hybrid DFT (HSE06) gives Si3F10 (space group P-1) a volume of 18.7 Å³/atom.